Computed values

| Formula | Space group | Case | Functional | Remark | Result |
|---|---|---|---|---|---|
| AgTi2 | I4/mmm | uniaxial strain ε = +1% along [100] | r2SCAN | - | mean atomic volume 17.1 Å³/atom |
| Ga2Ba2O5 | C2/m | - | r2SCAN+D3(BJ) | - | enthalpy of formation -2.51 eV per atom |
| Al2CaSi2 | P6_3/mmc | - | MS0 | - | DOS within ~0.2 eV of E_F 0.121 states/eV per atom |
| Be2Si2As3P | C2 | - | PET-OMat-S (machine-learned potential) | - | mean atomic volume 18.7 Å³/atom |
| GeS2O8 | C2/m | - | PBEsol+D3(BJ) | - | effective mass of electrons 0.88 m_e |
| Al2Cu3AgNi | Cm | - | r2SCAN | - | DOS within ~0.4 eV of E_F 0.303 states/eV per atom; highest zone-center phonon frequency of the computed cell 326.5 cm⁻¹ |
| SnGeSi2O8 | Immm | - | PBEsol | - | orientationally averaged effective hole mass (harmonic average) 1.315 m_e; shear modulus (VRH average) 139.9 GPa; modulus of elasticity (Hill average) 353.1 GPa; Poisson's ratio (Voigt–Reuss–Hill average) 0.262; polycrystalline longitudinal sound velocity 8.811 km/s |
| Ca2Au3 | P-3m1 | - | PET-MAD-S 1.6 (machine-learned potential) | without LO-TO splitting | highest optical phonon frequency at Γ 196 cm⁻¹ |
| Ir2FeMn | I-4m2 | - | PBEsol | doubtful | polycrystalline longitudinal sound velocity 5.572 km/s; v_t (polycrystal) 3.268 km/s; Debye temperature from elastic wave velocities 465.2 K |
| Zr4Pt3HfN2 | Fmmm | - | MACE-MPA-0 (machine-learned potential) | doubtful: it relaxed to a cell whose proportions differ from the given one's by over 8% | wavenumber of the lowest-lying optical phonon at the Brillouin zone centre (negative if imaginary) -60.56 cm⁻¹ |
| Ti3W2Ta4 | P-3m1 | - | EAM (force field) | - | K_0 164 GPa |
| SnPb2F8 | C2/m | - | r2SCAN | - | wavenumber of the lowest-lying optical phonon at the Brillouin zone centre (negative if imaginary) 59.15 cm⁻¹ |